GGA-PBEsol run on monoclinic YGaAl2O6 (Pm, #6), lattice fixed to that of InGaAl2O6 finished: calculated band gap = 2.92 eV